Computed values

harmonic transition-state theory on r²SCAN+rVV10//rev-vdW-DF2 gives the H-transfer step from adsorbed CH3C(CH2)N to the Mo(111) surface, CH3C(CH2)N* → CH3C(CH)N* + H* (remark: the same calculation in rev-vdW-DF2 missed its lab check on barriers) a log10 of the forward rate constant in s⁻¹ at 200 °C of 11.1, a log10 of the forward rate constant in s⁻¹ at 300 °C of 11.5, a log10 of the forward rate constant in s⁻¹ at 400 °C of 11.8 and a log10 of the reverse rate constant in s⁻¹ at 300 °C, per site at unit coverages of 4.2.
harmonic transition-state theory on optB88-vdW//rev-vdW-DF2 gives CCHCHCC* → CCHCHC* + C* on Rh(211) (remark: the same calculation in rev-vdW-DF2 missed its lab check on barriers) a log10 of the forward rate constant in s⁻¹ at 200 °C of -1.2, a log10 of the forward rate constant in s⁻¹ at 300 °C of 1.4, a log10 of the forward rate constant in s⁻¹ at 400 °C of 3.2 and a log10 of the reverse rate constant in s⁻¹ at 300 °C, per site at unit coverages of -0.5.
harmonic transition-state theory on optB88-vdW//rev-vdW-DF2 predicts that *Al(C2H5)2Cl → *Al(C2H5)Cl + *C2H5 on the Al-terminated (100) facet of RuAl (remark: the same calculation in rev-vdW-DF2 missed its lab check on barriers; the saddle has no imaginary mode on a rigid slab) has a log10 of the forward rate constant in s⁻¹ at 200 °C of 5.9, a log10 of the forward rate constant in s⁻¹ at 300 °C of 7.2, a log10 of the forward rate constant in s⁻¹ at 400 °C of 8.0, a log10 of the reverse rate constant in s⁻¹ at 300 °C, per site at unit coverages of 8.9 and a log₁₀ of the surface reaction probability per collision from the gas phase at 300 °C of 0.0.
harmonic transition-state theory on rev-vdW-DF2 predicts that the reaction Ta((CH3)3CN)(NH3)* → Ta((CH3)3CNH)(NH2)* on N-terminated ε-TaN(10-11) (remark: this method missed its lab check on barriers; a much lower path may exist) has a log10 of the forward rate constant in s⁻¹ at 200 °C of 0.1, a log10 of the forward rate constant in s⁻¹ at 300 °C of 2.3, a log10 of the forward rate constant in s⁻¹ at 400 °C of 3.8 and a log10(k_−1/s⁻¹), reverse step, T = 300 °C of -1.3.
harmonic transition-state theory on optB88-vdW//rev-vdW-DF2 predicts that the reaction hfac* → CF2C(O)CHC(CF3)O* + F* on Al-terminated θ-CuAl2(001) (hfac: hexafluoroacetylacetonate) (remark: the same calculation in rev-vdW-DF2 missed its lab check on barriers; the surface itself rearranges) has a log10 of the forward rate constant in s⁻¹ at 200 °C of 8.4, a log10 of the forward rate constant in s⁻¹ at 300 °C of 9.3 and a log10 of the forward rate constant in s⁻¹ at 400 °C of 10.0.
harmonic transition-state theory on optB88-vdW//rev-vdW-DF2 predicts that the NH2NH* fragmentation step giving NH2* + NH* on an Ru(10-15) slab (remark: the same calculation in rev-vdW-DF2 missed its lab check on barriers) has a log10 of the forward rate constant in s⁻¹ at 200 °C of 8.7, a log10 of the forward rate constant in s⁻¹ at 300 °C of 9.6, a log10 of the forward rate constant in s⁻¹ at 400 °C of 10.2 and a log10 of the reverse rate constant in s⁻¹ at 300 °C, per site at unit coverages of -8.7.
harmonic transition-state theory on RPBE//rev-vdW-DF2 predicts that the dissociation of adsorbed MoO(NH)(OH) into adsorbed Mo(NH)(OH) and O on Mo/N-terminated β-Mo2N(001) has a log10 of the forward rate constant in s⁻¹ at 200 °C of 3.5, a log10 of the forward rate constant in s⁻¹ at 300 °C of 5.2, a log10 of the forward rate constant in s⁻¹ at 400 °C of 6.4 and a log10 of the reverse rate constant in s⁻¹ at 300 °C, per site at unit coverages of 8.0.
harmonic transition-state theory on r²SCAN+rVV10//rev-vdW-DF2 predicts that CH3 transfer from adsorbed Si(CH3)(OC(CH3)(CHC(CH3)(O))) to the Ir(111) surface leaving adsorbed SiOC(CH3)(CHC(CH3)(O)) (remark: the same calculation in rev-vdW-DF2 missed its lab check on barriers) has a log10 of the forward rate constant in s⁻¹ at 200 °C of 0.9, a log10 of the forward rate constant in s⁻¹ at 300 °C of 3.0, a log10 of the forward rate constant in s⁻¹ at 400 °C of 4.4 and a log10 of the reverse rate constant in s⁻¹ at 300 °C, per site at unit coverages of 8.4.